Simulation summary

vdW-DF-cx gives Cd<sub>3</sub>ZnSTe<sub>2</sub>Se (Pm) (remark: doubtful: it includes the strain energy of another functional's geometry) an energy of mixing from Cd3ZnSTe3 and Cd3ZnSSe3 in the Amm2 structure of 16.94 meV/atom.

B3PW91 predicts that Cd<sub>3</sub>ZnSTeSe<sub>2</sub> (Amm2) has an energy of mixing from Cd3ZnSTe3 and Cd3ZnSSe3 in the Amm2 structure of 25.14 meV/atom.